## tetragonal FeRhSi2 [P4/mmm, tetragonal], lattice parameters set to FeCoSi2 values
r²SCAN results
electronic DOS in a window of about ±0.2 eV centered on the Fermi energy: 0.335 states/eV per atom
average v_F: 4.701 10⁵ m/s
spin polarization near the Fermi level: 75.04 %
maximum atom-resolved spin moment: 1.053 Bohr magnetons